Crystal	Case	Functional	Remark	Zn 1s BE shift (initial state only) vs. mean Zn BE of the defect-free film [eV]	Defect-induced initial-state shift in the Zn 1s binding energy of the same atom [eV]
non-crystalline Ga-Zn oxide of metal composition Ga:Zn = 1:2	Zn atom (bonded to 4 O; to 3 O without the defect; 3.29 Å from the defect) at an O vacancy (charge +2; the missing O was bonded to 3 Zn; nearest metals Zn at 2.1 Å, Zn at 2.7 Å, Zn at 2.7 Å, Ga at 3.2 Å and Zn at 3.3 Å)	r2SCAN	not checked against measurements; a learned potential made the glass; includes a lasting rearrangement of the glass; without the cell's charged background, about 0.2 eV higher per unit of positive charge; with the core hole its sign may differ	0.23	-0.20